Calculated properties

Ti2Fe3Ge2 (R3m) by r²SCAN → CIELAB lightness L* 77, color coordinate a* 0.00, CIELAB b* (+ yellow, − blue) 0.00, CIE 1976 a,b chroma 0.00
W2MoCr (P4/mmm) by r²SCAN → CIELAB lightness L* 80, color coordinate a* -1, CIELAB b* (+ yellow, − blue) -2, CIE 1976 a,b chroma 2
rhombohedral LaAu3Ga7 (R-3c, #167) by r²SCAN → CIELAB lightness L* 85, color coordinate a* 0.00, CIELAB b* (+ yellow, − blue) 1, CIE 1976 a,b chroma 1
ZrPt5 (Cmmm) by r²SCAN → CIELAB lightness L* 81, color coordinate a* -2, CIELAB b* (+ yellow, − blue) 2, CIE 1976 a,b chroma 3
tetragonal PdCuAg2 (P4/mmm, #123) by r²SCAN → CIELAB lightness L* 81, color coordinate a* 2, CIELAB b* (+ yellow, − blue) 8, CIE 1976 a,b chroma 9
CsCl-type ThBi by r²SCAN+rVV10 → CIELAB lightness L* 78, color coordinate a* -1, CIELAB b* (+ yellow, − blue) -5, CIE 1976 a,b chroma 5
monoclinic ZrTaS4 (P2/m, #10) by r²SCAN+rVV10 → CIELAB lightness L* 67, color coordinate a* -5, CIELAB b* (+ yellow, − blue) 2, CIE 1976 a,b chroma 6
tetragonal NbPd9Ga2 (P4/mmm, #123) by r²SCAN → CIELAB lightness L* 84, color coordinate a* -1, CIELAB b* (+ yellow, − blue) 3, CIE 1976 a,b chroma 3
tetragonal La2Pd3PtGa4 (P-4m2, #115) by r²SCAN → CIELAB lightness L* 81, color coordinate a* -1, CIELAB b* (+ yellow, − blue) 13, CIE 1976 a,b chroma 13
monoclinic YPtZn3 (P21/m, #11) by r²SCAN → CIELAB lightness L* 83, color coordinate a* 0.00, CIELAB b* (+ yellow, − blue) 6, CIE 1976 a,b chroma 6
orthorhombic Sn3SbAs2 (Fmm2, #42) by r²SCAN+rVV10 → CIELAB lightness L* 86, color coordinate a* -2, CIELAB b* (+ yellow, − blue) -2, CIE 1976 a,b chroma 3
tetragonal Ba2Cr2OSe2F2 (I4/mmm, #139) by r²SCAN → CIELAB lightness L* 55, color coordinate a* -5, CIELAB b* (+ yellow, − blue) 5, CIE 1976 a,b chroma 7